Calculated properties

W4Nb (space group C2/m, monoclinic), (100) surface plane, 19.4 Å film by r²SCAN+SOC -> work function 4.41 eV
InRbPo (space group Cmcm, orthorhombic), (001) surface plane, 11.0 Å film by TM -> CBM depth below vacuum 2.78 eV
CuMoTi2 (space group Fm-3m, cubic), neutral Mo-on-Ti antisite, 32-atom cell, from the pure elements by r²SCAN -> defect formation energy 0.79 eV
CaLaInGa (space group F-43m), (110) surface, 10.7 Å film by r²SCAN -> work function 3.15 eV
ZnMgSrGe2 (space group I-4m2, tetragonal), (100) surface plane, 6.6 Å film by SG4 (remark: doubtful) -> D(E) averaged from about 0.2 eV below to about 0.2 eV above EF 0.475 states/eV per atom
TeO3 (space group C2/m, monoclinic), 2D slab, 1 layer by optB88-vdW -> theoretical direct gap Eg,dir 3.166 eV
Rh8ZrSb2 (space group Immm, orthorhombic), neutral H at an interstitial site, 33-atom cell by OFR2 -> D(E) averaged from about 0.4 eV below to about 0.4 eV above EF 0.767 states/eV per atom
Y5RhAu4 (space group P4/mmm), (110) surface, 10.0 Å film by PET-OMAD-S (machine-learned potential) -> surface energy σ 0.95 J m⁻²
GaZr3N2 (space group P63/mmc, hexagonal), N-site P, 1 in 12 by HSE06 -> substitution energy E_sub 2.25 eV
Ta2Se (space group P4/nmm, tetragonal), Ta-site Re (14-fold site), 1 in 16 by r²SCAN+D3(BJ) -> D(E) averaged from about 0.4 eV below to about 0.4 eV above EF 0.577 states/eV per atom
Pd2HfSr (space group P4/mmm, tetragonal), (110) surface plane, 9.6 Å film by TM -> D(E) averaged from about 0.2 eV below to about 0.2 eV above EF 0.703 states/eV per atom
Ti3Pb2BaO9 (space group Pm, monoclinic), neutral Ba-on-Pb antisite (site 1 of 2), 30-atom cell by LC-ωPBE -> theoretical widest gap in the density of states around EF 8.428 eV, theoretical HOMO-LUMO energy gap ΔEHL 8.428 eV
CoU (space group I213, cubic) by PBEsol -> unit-cell edge length a 6.219 Å, density 16.40 g cm⁻³, mean NN distance 2.555 Å, min. internuclear distance 2.555 Å; vs measured: a = 6.36 Å (Ba CoU type), density 15.37 g/cm³ (body-centered cubic)
MoTa2Ti6 (space group P-3, trigonal), (0001) surface plane, 11.2 Å film by PBEsol (remark: doubtful: the cells may differ in a second way, such as a distortion that only some of them made, so their differences needn't come from the stated change) -> mean NN distance 2.639 Å, min. internuclear distance 2.606 Å
CaMg2S3 (space group P-3m1), neutral Mg interstitial, 24-atom cell by PBEsol (remark: doubtful) -> total spin moment ms of the cell 0.222 Bohr magnetons, largest local magnetic moment (spin contribution) 0.074 Bohr magnetons
ZrYN2 (space group R-3m, rhombohedral), Zr-site Nb, 1 in 7 by PBEsol -> substitution energy E_sub 1.54 eV
In2Ti3 (space group R-3m, rhombohedral) by PBEsol+DMFT -> largest long-lived d-shell local moment in the paramagnetic state 0.432 Bohr magnetons, max. instantaneous d moment 1.710 Bohr magnetons, m*/m_band 1.383
Zn2CaSr3 (space group P4/mmm, tetragonal) by r²SCAN -> D(E) averaged from about 0.2 eV below to about 0.2 eV above EF 0.827 states/eV per atom
Zn4CdSe4Te (space group R3m, rhombohedral) by HSE06 -> unit-cell edge length a 4.137 Å, unit-cell parameter c 51.32 Å, density 5.353 g cm⁻³, mean NN distance 2.510 Å, min. internuclear distance 2.467 Å
Al4Cu2Fe (space group I4/mmm, tetragonal), Al-site Ga, 1 in 20 by r²SCAN -> D(E) averaged from about 0.4 eV below to about 0.4 eV above EF 0.456 states/eV per atom
Hf2TiGe2 (space group P4/mbm) by PET-OMat-S (machine-learned potential) -> VRH shear modulus G 75.79 GPa, modulus of elasticity (Hill average) 191.0 GPa, elastic tensor component C11 227.0 GPa, elastic tensor component C12 68.06 GPa, elastic tensor component C13 103.9 GPa, elastic tensor component C33 189.5 GPa
HfTl2Se3 (space group P21/m, monoclinic), (010) surface plane, 7.9 Å film by LDA (remark: doubtful: it includes the strain energy of another functional's geometry) -> surface energy σ 0.47 J m⁻²
Sn2HfSiO8 (space group Immm, orthorhombic), (010) surface plane, 9.8 Å film by LDA -> CBM depth below vacuum 5.80 eV
Nb2AgCuO6 (space group P21, monoclinic) by HSE06 -> theoretical bandgap 1.86 eV
AuTiHfN (space group Cmcm, orthorhombic) by PET-MAD-S 1.6 (machine-learned potential) -> ΔEf -1.30 eV atom⁻¹
Sc6Y2O (space group Fm-3m, cubic) by r²SCAN -> unit-cell edge length a 9.477 Å
TaSe2 (space group R-3m), sheet, 1 layer by r²SCAN+D3(BJ) -> D(E) averaged from about 0.2 eV below to about 0.2 eV above EF 0.577 states/eV per atom
MnCs2F2Cl4 (space group I4/mmm, tetragonal), neutral Mn-site vacancy, 36-atom cell, from the pure elements by PBEsol (remark: doubtful: the cell's symmetry or starting geometry may have kept it from a lower structure) -> defect formation energy 10.60 eV
NiMo2 (space group I4/mcm, tetragonal), (101) surface plane, 5.5 Å film by LDA (remark: doubtful: it includes the strain energy of another functional's geometry) -> surface energy σ 3.12 J m⁻²
GaInB2P4 (space group Amm2, orthorhombic), neutral interstitial Ga, 32-atom cell by r²SCAN+SOC -> theoretical HOMO-LUMO energy gap ΔEHL 0.000 eV
InZr2 (space group C2/m, monoclinic) by MACE-MPA-0 (machine-learned potential) -> VRH shear modulus G 39.90 GPa, modulus of elasticity (Hill average) 105.1 GPa, Poisson's ratio (Hill) 0.317, polycrystalline longitudinal sound velocity 4.516 km s⁻¹, transverse sound velocity vt of the polycrystalline aggregate 2.338 km s⁻¹, ΘD (elastic) 275.8 K
NiCo (space group I41/amd, tetragonal), Co-site Pt, 1 in 16 by r²SCAN+rVV10 -> D(E) averaged from about 0.4 eV below to about 0.4 eV above EF 0.834 states/eV per atom, spin polarization around the Fermi energy -67.40 %, total spin moment ms of the cell 39.59 Bohr magnetons, largest local magnetic moment (spin contribution) 2.004 Bohr magnetons